{"formula": "Cu1 La2 Si1", "sg": "Amm2", "xc": "SevenNet-0 (machine-learned potential)", "polycrystalline shear modulus in the Voigt-Reuss-Hill approximation [GPa]": 12.25, "Young's modulus E in the Hill approximation [GPa]": 34.15, "Voigt-Reuss-Hill Poisson ratio ν_VRH": 0.394, "polycrystalline longitudinal sound velocity [km/s]": 3.433, "transverse sound velocity v_t of the polycrystalline aggregate [km/s]": 1.437, "Debye temperature Θ_D from the average sound velocity [K]": 163.6}
{"formula": "CdHg2Zn2Te5", "sg": "R3m", "xc": "GGA-PBEsol", "polycrystalline shear modulus in the Voigt-Reuss-Hill approximation [GPa]": 16.67, "Young's modulus E in the Hill approximation [GPa]": 44.42, "stiffness matrix element C11 [GPa]": 68.71, "stiffness matrix element C12 [GPa]": 32.01, "stiffness matrix element C13 [GPa]": 29.33, "stiffness matrix element C33 [GPa]": 78.42}
{"formula": "ordered MgTe₀.₇₅S₀.₂₅", "sg": "P-43m", "xc": "vdW-DF3-opt2", "polycrystalline shear modulus in the Voigt-Reuss-Hill approximation [GPa]": 13.60, "Young's modulus E in the Hill approximation [GPa]": 36.66, "largest normal-mode wavenumber at the simulation cell's Brillouin-zone center [cm^-1]": 295.6, "mixing enthalpy with respect to F-43m MgTe and F-43m MgS [meV/atom]": 32.23, "Voigt-Reuss-Hill Poisson ratio ν_VRH": 0.347, "polycrystalline longitudinal sound velocity [km/s]": 4.094}
{"formula": "S2 Se3 Sn6 Te1", "sg": "P2/m", "xc": "MACE-MPA-0 (machine-learned potential)", "polycrystalline shear modulus in the Voigt-Reuss-Hill approximation [GPa]": 19.69, "Young's modulus E in the Hill approximation [GPa]": 51.92, "Voigt-Reuss-Hill Poisson ratio ν_VRH": 0.319, "polycrystalline longitudinal sound velocity [km/s]": 3.598, "transverse sound velocity v_t of the polycrystalline aggregate [km/s]": 1.856, "Debye temperature Θ_D from the average sound velocity [K]": 204.7}
{"formula": "ordered Zn₀.₂₅Hg₀.₇₅S₀.₅Te₀.₅", "sg": "R3m", "xc": "PET-MAD-S 1.6 (machine-learned potential)", "polycrystalline shear modulus in the Voigt-Reuss-Hill approximation [GPa]": 15.35, "Young's modulus E in the Hill approximation [GPa]": 41.51, "stiffness matrix element C11 [GPa]": 72.36, "stiffness matrix element C12 [GPa]": 34.53, "stiffness matrix element C13 [GPa]": 31.15, "stiffness matrix element C33 [GPa]": 82.19}
{"formula": "Al1 Pt1 W1", "sg": "P4/nmm", "xc": "EAM (force field)", "polycrystalline shear modulus in the Voigt-Reuss-Hill approximation [GPa]": 37.46, "Young's modulus E in the Hill approximation [GPa]": 102.8, "stiffness matrix element C11 [GPa]": 191.8, "stiffness matrix element C12 [GPa]": 84.49, "stiffness matrix element C13 [GPa]": 124.5, "stiffness matrix element C33 [GPa]": 162.8}
{"formula": "Ni6 Ti1 Zn1", "sg": "Cmmm", "xc": "SevenNet-0 (machine-learned potential)", "polycrystalline shear modulus in the Voigt-Reuss-Hill approximation [GPa]": 66.68, "Young's modulus E in the Hill approximation [GPa]": 180.1, "Voigt-Reuss-Hill Poisson ratio ν_VRH": 0.350, "polycrystalline longitudinal sound velocity [km/s]": 5.874, "transverse sound velocity v_t of the polycrystalline aggregate [km/s]": 2.821, "Debye temperature Θ_D from the average sound velocity [K]": 418.0}
{"formula": "Pd2 Ta1 V1", "sg": "P4mm", "xc": "PET-MAD-S 1.6 (machine-learned potential)", "polycrystalline shear modulus in the Voigt-Reuss-Hill approximation [GPa]": 54.90, "Young's modulus E in the Hill approximation [GPa]": 150.2, "stiffness matrix element C11 [GPa]": 228.9, "stiffness matrix element C12 [GPa]": 195.1, "stiffness matrix element C13 [GPa]": 162.0, "stiffness matrix element C33 [GPa]": 219.8}
{"formula": "Zr2VW", "sg": "R-3m", "xc": "MACE-MPA-0 (machine-learned potential)", "polycrystalline shear modulus in the Voigt-Reuss-Hill approximation [GPa]": 30.86, "Young's modulus E in the Hill approximation [GPa]": 85.59, "stiffness matrix element C11 [GPa]": 164.7, "stiffness matrix element C12 [GPa]": 103.8, "stiffness matrix element C13 [GPa]": 108.3, "stiffness matrix element C33 [GPa]": 161.0}
{"formula": "ordered BaZr₀.₅Ti₀.₅Se₃", "sg": "Fm-3m", "xc": "MACE-MPA-0 (machine-learned potential)", "polycrystalline shear modulus in the Voigt-Reuss-Hill approximation [GPa]": 23.04, "Young's modulus E in the Hill approximation [GPa]": 60.40, "stiffness matrix element C11 [GPa]": 88.15, "stiffness matrix element C12 [GPa]": 35.80, "stiffness matrix element C44 [GPa]": 21.16, "Voigt-Reuss-Hill Poisson ratio ν_VRH": 0.311}
{"formula": "As1 Sc4 Te3", "sg": "Cmmm", "xc": "PET-OMAD-S (machine-learned potential)", "polycrystalline shear modulus in the Voigt-Reuss-Hill approximation [GPa]": 41.48, "Young's modulus E in the Hill approximation [GPa]": 104.5, "Voigt-Reuss-Hill Poisson ratio ν_VRH": 0.259, "polycrystalline longitudinal sound velocity [km/s]": 4.732, "transverse sound velocity v_t of the polycrystalline aggregate [km/s]": 2.699, "Debye temperature Θ_D from the average sound velocity [K]": 312.9}
{"formula": "CaGa2S3Se", "sg": "P1", "xc": "SevenNet-l3i5 (machine-learned potential)", "polycrystalline shear modulus in the Voigt-Reuss-Hill approximation [GPa]": 12.13, "Young's modulus E in the Hill approximation [GPa]": 31.37, "Voigt-Reuss-Hill Poisson ratio ν_VRH": 0.293, "polycrystalline longitudinal sound velocity [km/s]": 3.518, "transverse sound velocity v_t of the polycrystalline aggregate [km/s]": 1.905, "Debye temperature Θ_D from the average sound velocity [K]": 216.0}
{"formula": "Ag2 Ca3 Zn1", "sg": "P4/mmm", "xc": "PET-MAD-S 1.6 (machine-learned potential)", "polycrystalline shear modulus in the Voigt-Reuss-Hill approximation [GPa]": 20.16, "Young's modulus E in the Hill approximation [GPa]": 51.99, "stiffness matrix element C11 [GPa]": 61.00, "stiffness matrix element C12 [GPa]": 30.47, "stiffness matrix element C13 [GPa]": 31.52, "stiffness matrix element C33 [GPa]": 60.90}
{"formula": "Sc2SnP", "sg": "R-3m", "xc": "SevenNet-0 (machine-learned potential)", "polycrystalline shear modulus in the Voigt-Reuss-Hill approximation [GPa]": 19.65, "Young's modulus E in the Hill approximation [GPa]": 55.00, "stiffness matrix element C11 [GPa]": 106.8, "stiffness matrix element C12 [GPa]": 72.28, "stiffness matrix element C13 [GPa]": 80.21, "stiffness matrix element C33 [GPa]": 162.6}
{"formula": "Al1 Mg1 Zr2", "sg": "I4/mmm", "xc": "PET-MAD-S 1.6 (machine-learned potential)", "polycrystalline shear modulus in the Voigt-Reuss-Hill approximation [GPa]": 37.16, "Young's modulus E in the Hill approximation [GPa]": 96.39, "stiffness matrix element C11 [GPa]": 108.7, "stiffness matrix element C12 [GPa]": 69.81, "stiffness matrix element C13 [GPa]": 63.69, "stiffness matrix element C33 [GPa]": 102.2}
{"formula": "Hf1 Mg2 Ta1", "sg": "P4/mmm", "xc": "PET-OMat-S (machine-learned potential)", "polycrystalline shear modulus in the Voigt-Reuss-Hill approximation [GPa]": 34.73, "Young's modulus E in the Hill approximation [GPa]": 91.35, "stiffness matrix element C11 [GPa]": 118.7, "stiffness matrix element C12 [GPa]": 85.42, "stiffness matrix element C13 [GPa]": 62.12, "stiffness matrix element C33 [GPa]": 97.62}
{"formula": "Ag1 Ga3 Sr2", "sg": "P-6m2", "xc": "SevenNet-0 (machine-learned potential)", "polycrystalline shear modulus in the Voigt-Reuss-Hill approximation [GPa]": 8.90, "Young's modulus E in the Hill approximation [GPa]": 24.45, "stiffness matrix element C11 [GPa]": 50.36, "stiffness matrix element C12 [GPa]": 35.86, "stiffness matrix element C13 [GPa]": 24.34, "stiffness matrix element C33 [GPa]": 33.99}
{"formula": "S1 Se2 Te3 Zn6", "sg": "P1", "xc": "SevenNet-0+D3(BJ) (machine-learned potential)", "polycrystalline shear modulus in the Voigt-Reuss-Hill approximation [GPa]": 15.49, "Young's modulus E in the Hill approximation [GPa]": 42.72, "largest normal-mode wavenumber at the simulation cell's Brillouin-zone center [cm^-1]": 243.3, "mixing enthalpy with respect to Cc Zn₃SeTe₂ and Cc Zn₃SeS₂ [meV/atom]": 18.85, "Voigt-Reuss-Hill Poisson ratio ν_VRH": 0.379, "polycrystalline longitudinal sound velocity [km/s]": 3.838}
{"formula": "ordered Cd₀.₂₅Zn₀.₇₅O", "sg": "R-3m", "xc": "MACE-MPA-0+D3(BJ) (machine-learned potential)", "polycrystalline shear modulus in the Voigt-Reuss-Hill approximation [GPa]": 60.20, "Young's modulus E in the Hill approximation [GPa]": 161.8, "stiffness matrix element C11 [GPa]": 251.0, "stiffness matrix element C12 [GPa]": 134.8, "stiffness matrix element C13 [GPa]": 127.2, "stiffness matrix element C33 [GPa]": 278.6}
{"formula": "V1 Zr2", "sg": "P6/mmm", "xc": "SevenNet-0 (machine-learned potential)", "polycrystalline shear modulus in the Voigt-Reuss-Hill approximation [GPa]": 21.62, "Young's modulus E in the Hill approximation [GPa]": 60.66, "stiffness matrix element C11 [GPa]": 146.2, "stiffness matrix element C12 [GPa]": 102.0, "stiffness matrix element C13 [GPa]": 50.38, "stiffness matrix element C33 [GPa]": 241.3}
{"formula": "N1 Ru2 Zr1", "sg": "Cmmm", "xc": "MACE-MPA-0 (machine-learned potential)", "polycrystalline shear modulus in the Voigt-Reuss-Hill approximation [GPa]": 77.84, "Young's modulus E in the Hill approximation [GPa]": 205.5, "Voigt-Reuss-Hill Poisson ratio ν_VRH": 0.320, "polycrystalline longitudinal sound velocity [km/s]": 5.620, "transverse sound velocity v_t of the polycrystalline aggregate [km/s]": 2.891, "Debye temperature Θ_D from the average sound velocity [K]": 402.8}
{"formula": "Zr2GaN", "sg": "R-3m", "xc": "SevenNet-0 (machine-learned potential)", "polycrystalline shear modulus in the Voigt-Reuss-Hill approximation [GPa]": 44.29, "Young's modulus E in the Hill approximation [GPa]": 119.9, "stiffness matrix element C11 [GPa]": 196.5, "stiffness matrix element C12 [GPa]": 90.41, "stiffness matrix element C13 [GPa]": 119.0, "stiffness matrix element C33 [GPa]": 182.0}
{"formula": "Na3 S2 Se2 V1", "sg": "Fmm2", "xc": "PET-OMAD-S (machine-learned potential)", "polycrystalline shear modulus in the Voigt-Reuss-Hill approximation [GPa]": 7.61, "Young's modulus E in the Hill approximation [GPa]": 20.65, "Voigt-Reuss-Hill Poisson ratio ν_VRH": 0.356, "polycrystalline longitudinal sound velocity [km/s]": 3.301, "transverse sound velocity v_t of the polycrystalline aggregate [km/s]": 1.559, "Debye temperature Θ_D from the average sound velocity [K]": 184.6}
{"formula": "Cs2 F4 Sr1", "sg": "I4/mmm", "xc": "PET-MAD-S 1.6 (machine-learned potential)", "polycrystalline shear modulus in the Voigt-Reuss-Hill approximation [GPa]": 14.76, "Young's modulus E in the Hill approximation [GPa]": 38.66, "stiffness matrix element C11 [GPa]": 72.56, "stiffness matrix element C12 [GPa]": 11.60, "stiffness matrix element C13 [GPa]": 18.10, "stiffness matrix element C33 [GPa]": 63.78}